Q: What does r2SCAN+rVV10 give for the point defect S_Se (site 5 of 5) in W₃NbSe₅Te₃ (space group P1) (1 in 10)?
A: The density of states within about 0.4 eV of the Fermi energy is 0.365 states/eV per atom.

Q: What does MS-B86bl give for the neutral point defect Ir_Cu in MgIrCuAl intermetallic (space group F4̄3m) (32-atom cell)?
A: The density of states within about 0.4 eV of the Fermi energy is 0.369 states/eV per atom.

Task: estimate the r2SCAN-L result for TaPt4 (space group I4/m).
Answer: density of states within about 0.4 eV of the Fermi energy 0.978 states/eV per atom

Task: estimate the r2SCAN+D4+SOC result for lanthanum antimonide (La₂Sb) (space group Pnma).
Answer: density of states within about 0.4 eV of the Fermi energy 1.025 states/eV per atom

Q: What does PBEsol give for Hf₃TiMo₈ intermetallic (space group P4̄m2)?
A: The density of states within about 0.4 eV of the Fermi energy is 0.615 states/eV per atom.

Task: estimate the r2SCAN+rVV10 result for TaMo2WSe8 (space group Pmm2).
Answer: density of states within about 0.4 eV of the Fermi energy 0.298 states/eV per atom

Q: What does AM05 give for YZn₂Ga₂ intermetallic (space group Fmmm)?
A: The density of states within about 0.4 eV of the Fermi energy is 0.256 states/eV per atom.

Q: What does LDA give for Y2ZnSn (space group P-1)?
A: The density of states within about 0.4 eV of the Fermi energy is 0.942 states/eV per atom.

Task: estimate the r2SCAN result for the neutral point defect V_F in AgTeF₆ (space group Fm3̄m) (32-atom cell).
Answer: density of states within about 0.4 eV of the Fermi energy 0.152 states/eV per atom

Q: What does PBEsol give for a neutral Ti-on-Zr antisite in Zr2Ti3Al (space group P-62c) (36-atom cell)?
A: The density of states within about 0.4 eV of the Fermi energy is 1.233 states/eV per atom.

Task: estimate the r2SCAN result for the neutral point defect V_Ti in Ti₂Pt₉Zn intermetallic (space group P4/mmm) (24-atom cell).
Answer: density of states within about 0.4 eV of the Fermi energy 0.680 states/eV per atom

Q: What does r2SCAN+rVV10 give for Au substituting for Cu in ScCoCuSn (space group F-43m) (1 in 8)?
A: The density of states within about 0.4 eV of the Fermi energy is 0.678 states/eV per atom.

Task: estimate the EV93 result for the neutral point defect V_Ca in Ca₂Au₄Ga₃Sn intermetallic (space group P4̄m2) (30-atom cell).
Answer: density of states within about 0.4 eV of the Fermi energy 0.400 states/eV per atom

Task: estimate the r2SCAN-L result for MgSc₂Ru₄Al intermetallic (space group P4/mmm).
Answer: density of states within about 0.4 eV of the Fermi energy 0.991 states/eV per atom

Q: What does r2SCAN give for Cd substituting for Pd (12-fold site) in HfPd5Al (space group P4/mmm) (1 in 20)?
A: The density of states within about 0.4 eV of the Fermi energy is 0.136 states/eV per atom.

Q: What does PBEsol give for the neutral point defect V_In in scandium indium oxide (Sc₃InO) (space group Pm3̄m) (35-atom cell)?
A: The density of states within about 0.4 eV of the Fermi energy is 0.719 states/eV per atom.

Q: What does LDA give for MgSn₅ intermetallic (space group P6̄2m) (remark: doubtful)?
A: The density of states within about 0.4 eV of the Fermi energy is 0.488 states/eV per atom.

Task: estimate the PBEsol result for a sheet of Cu₂Sb₂Se₅.
Answer: density of states within about 0.4 eV of the Fermi energy 0.511 states/eV per atom

Task: estimate the rVV10 result for Bi substituting for Te in Pt2Se3Te (space group P2/m) (1 in 4).
Answer: density of states within about 0.4 eV of the Fermi energy 0.324 states/eV per atom

Task: estimate the HSE03 result for Fe₂Co₂Al₇ intermetallic (space group C2/m).
Answer: density of states within about 0.4 eV of the Fermi energy 0.179 states/eV per atom, spin polarization near the Fermi level 6.95 % and highest spin magnetic moment among all atomic sites 2.437 μB

Task: estimate the r2SCAN result for Mg3YNi8 (space group R3m).
Answer: density of states within about 0.4 eV of the Fermi energy 0.875 states/eV per atom

Q: What does LDA give for a neutral Ti-on-In antisite in Ti3InN2 (space group P63/mmc) (48-atom cell)?
A: The density of states within about 0.4 eV of the Fermi energy is 0.563 states/eV per atom.

Task: estimate the HSE06 result for CaCu6O8 (space group Fm-3m) (remark: doubtful: a missing or small moment may come from starting with too little spin, or none).
Answer: density of states within about 0.4 eV of the Fermi energy 0.349 states/eV per atom

Q: What does OFR2 give for the neutral point defect V_Cu (5-fold site) in MgLa₂Cu₃Zn₄ intermetallic (space group P4̄m2) (30-atom cell) (remark: doubtful: the cells may differ in a second way, such as a distortion that only some of them made, so their differences needn't come from the stated change)?
A: The density of states within about 0.4 eV of the Fermi energy is 0.688 states/eV per atom.

Q: What does r2SCAN give for V₃WRu₂ intermetallic (space group Cmmm)?
A: The density of states within about 0.4 eV of the Fermi energy is 0.912 states/eV per atom.

Task: estimate the r2SCAN+D3(BJ) result for the neutral point defect V_S (site 3 of 4) in tantalum niobium tungsten sulfide (TaNb₂WS₈) (space group P6̄m2) (48-atom cell).
Answer: density of states within about 0.4 eV of the Fermi energy 0.424 states/eV per atom

Task: estimate the r2SCAN result for a neutral La-on-Ga antisite (4-fold site) in La2Ir4CuGa3 (space group P-4m2) (30-atom cell).
Answer: density of states within about 0.4 eV of the Fermi energy 0.399 states/eV per atom

Task: estimate the optPBE-vdW result for F substituting for N (next to 6 Ta) in Ta2VN3 (space group P-6m2) (1 in 12).
Answer: density of states within about 0.4 eV of the Fermi energy 0.320 states/eV per atom

Task: estimate the r2SCAN result for Ca substituting for Y in Y2IrAl3 (space group P63/mmc) (1 in 12).
Answer: density of states within about 0.4 eV of the Fermi energy 0.451 states/eV per atom

Task: estimate the PBEsol result for the point defect Co_Fe in skutterudite Fe₄EuP₁₂ (1 in 8).
Answer: density of states within about 0.4 eV of the Fermi energy 0.602 states/eV per atom, spin polarization near the Fermi level 44.16 %, cell spin magnetic moment 11.87 μB and highest spin magnetic moment among all atomic sites 6.524 μB

Task: estimate the r2SCAN+SOC result for the point defect Zr_Hf (site 2 of 2) in Hf₂AsP (space group R3m) (1 in 26).
Answer: density of states within about 0.4 eV of the Fermi energy 0.179 states/eV per atom

Q: What does r2SCAN give for the point defect La_Sr in SrCa₇ intermetallic (space group Fm3̄m) (1 in 4)?
A: The density of states within about 0.4 eV of the Fermi energy is 1.156 states/eV per atom.